Calculated properties

Q: What does DFT-r2SCAN give for Zr5Al3N [P63/mcm]?
A: The density is 5.53 g/cc, the energy above the lowest-energy combination of other phases is 53 meV/atom, the atomization energy per atom is 5.68 eV atom⁻¹ and the DOS(E_F) is 0.63 per eV per atom.